DFT results

Within GGA-PBEsol, a neutral Sc vacancy (next to 6 Al, 2 In and 6 Sc) in Sc6InAl5 (space group Immm) (24-atom cell, from the pure elements) is found to have a defect formation energy of 1.1 eV.
A neutral Vac_P center (5-fold site) in P4Rh7Sc3 (space group C2/m, monoclinic) (28-atom cell, from the pure elements) was studied in HSE06 (remark: doubtful: it includes the strain energy of another functional's geometry), where its defect formation energy equals 3.5 eV.
Within r2SCAN+D4, a neutral Vac_In center in Ag2InSr5 (space group Fmmm, orthorhombic) (32-atom cell, from the pure elements) is found to have a defect formation energy of 1.9 eV.
Within PET-MAD-S 1.6 (machine-learned potential), a neutral Vac_Fr center in AgBiCl6Fr2 (space group Fm-3m, cubic) (30-atom cell, from the pure elements) is found to have a defect formation energy of 3.0 eV.